First-principles data

DFT-HSE06 gives SrCdSi (space group P63/mmc) (on the lattice of SrAgSi) a lowest optical phonon frequency at Γ (imaginary shown as negative) of 69.65 cm^-1.